Calculated properties

According to HSE06 ΔSCF on r2SCAN geometries, an In atom (with a share of the trapped electrons; neighbours O at 2.08, 2.13 and 2.18 Å; nearest metal In at 2.95 Å; 4.0 Å from the defect) at an O vacancy holding one H (charge -1; as H on metal; the missing O was bonded to 2 In, 1 Ga and 1 Zn; nearest metals Ga at 1.9 Å, Zn at 2.1 Å, In at 2.2 Å, In at 2.4 Å and In at 3.6 Å) in amorphous oxide with a metal composition of In:Ga:Zn = 3:2:1 (remark: not checked against measurements; a learned potential made the glass; it may ionize in a larger cell; metals trap two of the electrons, and in HSE06 such forms are almost never as stable as charge +1; without the cell's charged background, about 0.2 eV higher per unit of positive charge) has a XPS chemical shift ΔE<sub>b</sub> of the In 3d level relative to its mean in the defect-free film of -0.92 eV.
According to binary-encounter-Bethe (BEB) theory on Hartree-Fock orbitals with an ωB97M-V threshold, gaseous AlMe3(thf) (name: trimethyl(tetrahydrofuran)aluminium) (remark: this method missed its lab check) has a peak electron-impact total ionization cross section (TICS) of 23.6 Å².
According to r2SCAN on HSE06 geometries, a Ru substitutional on Si in β-carborundum (3C polytype, charge +1, spin 1/2, about D2d symmetry, nucleus: Si with 4 C at 1.88 to 1.90 Å, 3.12 Å from the atom with the most spin, mean of 8 alike) has an atomic spin population (Voronoi partitioning) of 0.005 electrons.
According to r2SCAN+rVV10, MgCp2 adsorbed on bare Al(111) (coverage 0.91 per nm², intact) has an adsorption-induced deformation energy of the surface of 0.00 eV, a ΔE<sub>def</sub> of the adsorbate of 0.00 eV, an interaction energy between the deformed adsorbate and the deformed surface of -0.56 eV and a non-local dispersion part of the adsorption energy of -0.33 eV.
According to r²SCAN, the Si vacancy in zircon-type ZrSiO<sub>4</sub> (total magnetic moment 1 μB for q = -1 and 0 μB for q = -2, metastable configuration at q = -1) (remark: one charge is never the lowest (negative U); this method missed its lab check) has a transition level ε(1-/2-) measured from the VBM of 2.07 eV and a transition level ε(1-/2-) measured down from the CBM of 3.17 eV.
According to transition-state theory on r2SCAN+rVV10, the reaction O-GaEt2* + O3 → O-GaEt(CH2CH2-OOOH)* (oxidant's insertion; following O-H* + GaEt3 → O-GaEt2* + C2H6; the grafted Ga is bonded to one O and one OH of the surface) on α-cristobalite SiO<sub>2</sub>(101) with 4.9 single Si-OH groups per nm² (periodic surface cell, 1.63 nm²) (remark: not checked against measurements; a higher saddle may lie on the way; a lower path may exist; one determinant describes ozone poorly) has a log10 of the reaction rate per free site in s⁻¹ from the gas at 1 Torr and 300 °C of 4.3 and a log10 of the reaction rate per free site in s⁻¹ from the gas at 1 Torr and 400 °C of 4.0.
According to r2SCAN+rVV10, the reaction B-O + H2S → B-SH + H-O of one molecule with one B-O bond in BPSG (Si<sub>28</sub>B<sub>6</sub>P<sub>4</sub>O<sub>75</sub> model, Si:B:P = 14:3:2) (at the TS of one bond taken as typical, 1.35 Å long, attacked B 3-fold coordinated by O, leaving O attached to 1 B and 1 Si at 142° from the bond) (remark: the glass is a bond-switching model) has an imaginary wavenumber ν̃‡ with the spectator glass atoms fixed of 915 cm-1, a distance of the departing oxygen atom from the attacked boron atom of 1.60 Å, an interatomic distance from the attacked B center to the S of the reacting molecule of 2.08 Å, a distance d(S–H) between the molecule's S and the H being transferred of 1.67 Å and an interatomic distance between the departing O and the migrating H of 1.19 Å.
At the PBEsol ΔSCF on r2SCAN+rVV10 geometries level, a surface N atom (bonded to 3 Al, and to B of the adsorbate; 0.1 Å below the adsorbate-free surface's top heavy atom) beside intact adsorbed BF3 on clean AlN(10-10) surface (coverage = 1.08/nm2) (remark: its lab check passed, but had no case like this; at best metastable, as a reacted form is lower; a bond of the surface opens) shows a N 1s core ionization energy (relative to the vacuum level of the surface with no adsorbate, calibrated using one experimental peak) of 402.13 eV and a N 1s CLS relative to the substrate component of 0.77 eV.